First-principles data

We ran MACE-MPA-0+D3(BJ) (machine-learned potential) on Ga2TeS (space group P-3m1) (P-3m1 order with 17% unlike pairs) and found that its mean atomic volume is 26.0 Å3/atom.

We ran SevenNet-0 (machine-learned potential) on orthorhombic Cr3 P1 Si1 (space group Cmcm) and found that its mean atomic volume is 13.0 Å3/atom.

When rhombohedral Co3 Cu1 Ru3 (space group R3m) is calculated with r2SCAN (remark: doubtful), the mean atomic volume is 12.5 Å3/atom.

When rhombohedral Ca1 Ga1 Zn2 (space group R-3m) (in the CaCu2Ga lattice) is calculated with r2SCAN, the compression modulus is 70 GPa.

We ran PBEsol on tetragonal Cs2 F1 H4 In1 (space group P4/mmm) and found that its elastic constant C13 is 10.64 GPa, its elastic constant C33 is 69.93 GPa, its elastic constant C44 is 9.39 GPa, its optical transition energy (median) is 7.129 eV, its Voigt-Reuss-Hill Poisson ratio ν_VRH is 0.259 and its longitudinal acoustic velocity (polycrystalline average) is 2.852 km s⁻¹.

When CdHgS2 (space group Pna21) (+1.5% biaxial strain in the (001) plane, other dimensions held) is calculated with HSE06, the effective mass of electrons is 0.11 m_0.

When cubic Mn4 Mo1 Ti1 (space group F-43m) is calculated with LDA (remark: doubtful: the average over energy may be far from the value at the Fermi level itself, and can even change the other way), the DOS within ~0.2 eV of EF is 1.636 states/eV per atom.

We ran HSE06 on orthorhombic Bi1 Sb3 Y4 (space group Pmmm) and found that its theoretical E_gap is 0.00 eV.

We ran PET-MAD-S 1.6 (machine-learned potential) on Sr3SnS4 (space group Pm-3m) and found that its Voigt–Reuss–Hill shear modulus is 32.63 GPa, its Hill Young's modulus EH is 81.28 GPa, its elastic constant C11 is 120.9 GPa, its elastic constant C12 is 19.34 GPa, its elastic constant C44 is 24.09 GPa and its Voigt-Reuss-Hill Poisson ratio ν_VRH is 0.245.

We ran optPBE-vdW on Mg4Pd3Cd (space group R-3m) (on the lattice of Mg4Pd3Zn) and found that its DOS within ~0.2 eV of EF is 0.352 states/eV per atom.

When tetragonal Ba2 Fe1 O6 Ta1 (space group P4/mmm) (biaxial ε∥ = +0.8%, (001) plane) is calculated with GAM (remark: not the ground state), the theoretical E_gap is 0.00 eV.

When Sr2Pt4AgSb3 (space group P-4m2) (-3% uniaxial strain along [001]) is calculated with SCAN (remark: doubtful), the DOS within ~0.2 eV of EF is 0.344 states/eV per atom.